Calculated properties

| Formula | Case | Functional | Remark | Result |
|---|---|---|---|---|
| H-capped silicon (100)-(2×1) surface, one H on each atom of the dimers | reaction Si-H* + Ru(C6H6)(chd) → Si-Ru(C6H6)(chd·H)* (Ru(C6H6)(chd) = (benzene)(1,3-cyclohexadiene)ruthenium), 1.18 nm² cell, gas at 10 Pa | transition-state theory on HSE06-D3(BJ)//r²SCAN+rVV10 | r2SCAN+rVV10 missed its lab check on sticking probabilities; a lower path may exist; the product can fall back, so it assumes a further step that takes 1 s; with estimated vibrations | log10 of net reaction events per site per second at 150 °C, disregarding competing reactions -9.2; log10 of net reaction events per site per second at 250 °C, disregarding competing reactions -8.6; log10 of net reaction events per site per second at 350 °C, disregarding competing reactions -9.6; log10 of net reaction events per site per second at 450 °C, disregarding competing reactions -10.4 |
| CH3CH2CHC* → CH3CHCHC* + H* on Al/Ir-terminated IrAl(110) | - | rev-vdW-DF2 | this method missed its lab check | activation energy from the adsorbed reactant 0.63 eV |
| O adsorbed on free-standing monolayer 1T-PtS2 | - | r²SCAN+rVV10 | not checked against measurements | binding energy of the free neutral atom to the sheet (positive if bound) 3.81 eV |
| free-standing (011) slab of monoclinic (P21/c) ZrO2 with 16 cation layers | bare | r²SCAN+rVV10 | not checked against measurements | ⟨M–O⟩ bond length of 2-coordinated surface O atoms 1.98 Å; mean Bader charge qB of μ_2-O at the surface -1.22 e; ⟨M–O⟩ bond length of 3-coordinated surface O atoms 2.14 Å; mean Bader charge qB of μ_3-O at the surface -1.33 e |